silicon nitride wet-etch step in which water, aided by H$_2$SO$_4$, cleaves the Si-N bond of the model cluster Si(NH$_2$)$_3$-NHSiH$_3$ in aqueous solution, 3 additional explicit water molecules, 1 M preassociated etchant, associative pathway; LC-ωPBE-D3(BJ)/SMD//B3LYP-D4 (remark: this method missed its lab check); ΔG‡ of TS4 measured from the separated reactants (Si–O bond-forming step, 25 °C): -73.1 kJ/mol; Gibbs free energy change from the separated reactants to the fourth intermediate (an adduct) at 25 °C: -111.9 kJ/mol; free energy of intermediate 5 (adduct) at 25 °C with respect to the separated reactants: -122.1 kJ/mol; Gibbs free energy change ΔG from the free reactants to the 6th intermediate (adduct) at 25 °C: -148.3 kJ/mol; Gibbs energy of the seventh transition state relative to the separated reactants (Si-N breaks, 25 °C): -109.8 kJ/mol; ΔG$_{PC}$ relative to isolated reactants (T = 25 °C): -135.9 kJ/mol
Si–O bond rupture in the Si(NH$_2$)(OH)$_2$-OSiH$_3$ cluster model of silicon oxynitride on acid hydrolysis by H$_3$O⁺ in aqueous medium, with 3 extra explicit water molecules and 1 M etchant, via an associative route; PBE0-D3(BJ)/SMD//B3LYP-D4 (remark: this method missed its lab check); relative Gibbs energy of TS4 (Si-O bond breaking, 25 °C, separated reactants set to zero): 24.7 kJ/mol; ΔG$_{PC}$ relative to isolated reactants (T = 25 °C): 3.6 kJ/mol